Calculated properties

Within r2SCAN, hexagonal calcium iridium silicide CaIr6Si4 (space group P-6m2) is found to have a net moment of 0.0 μB/atom.
Within r2SCAN, Cs2BrCl5 (space group P21/m) is found to have an energy of formation of -1.3 eV/atom.